Computed values

- thermal ALD of Cu on Cu(111) from [CuI]3, then B2H6, doses: 10 Pa for 2 s then 100 Pa for 10 s, with 5 s purges: a mean-field microkinetic model on optB88-vdW//rev-vdW-DF2 (worse than guessing on published processes) (remark: this model missed its lab check; growth may be false or begin too cold, as the functionals may put it too far downhill; unlimited, CVD-like growth from an endless supply of gas, with solid B favoured) net Cu growth per cycle (400 °C) 13 atoms/nm²